α-cristobalite SiO2(101) with 4.9 single silanols per nm², Sb atom (in C6H18ClSb2Si2; bonded to Cl and Sb, and to O of the surface) of the adsorbed product of the step O-SbCl2* + Sb(SiMe3)3 → O-SbCl(Sb(SiMe3)2)* + SiMe3Cl (earlier: SbCl3 binds at O-H and loses Cl as HCl), coverage 0.61 per nm² by PBEsol ΔSCF on r2SCAN+rVV10 geometries (remark: its lab check passed, but had no case like this; its calibration, in a metal, may not carry over; the product may have lower forms; less sure, as electrons probably drifted into a level that the hole pulls down) => binding energy Eb of the antimony 3d5/2 level with respect to the vacuum level of the surface without adsorbates (calibrated to one measured line) 535.43 eV